DFT results

solid Bi(C15H39N4Si3) (C15H39N4Si3 has SMILES C[Si](C)(C)[N-]CCN(CC[N-][Si](C)(C)C)CC[N-][Si](C)(C)C), molecular crystal, sp. gr. R-3, Z(primitive) = 2 | rev-vdW-DF2 (remark: this method missed its lab check on differences between like compounds) | change in zero-point vibrational energy (ZPVE) upon sublimation -3.8 kJ mol⁻¹
the sublimation Fe2(StBu)2(NO)4(s) → Fe2(StBu)2(NO)4(g), molecular crystal, space group C2/m, 1 formula unit per primitive cell | rev-vdW-DF2 (remark: this method missed its lab check on differences between like compounds) | change in zero-point vibrational energy (ZPVE) upon sublimation -3.9 kJ mol⁻¹